Simulation summary

crystal; system; functional; remark; segregation energy from a substitutional site in bulk NiSi2 (negative if bound) [eV]
W substituting for Ni at the Σ5 (310)[001] symmetric tilt grain boundary in fluorite NiSi₂; substituting on the most open Ni site, one solute atom per 0.92 nm²; r²SCAN; not checked against measurements; -0.29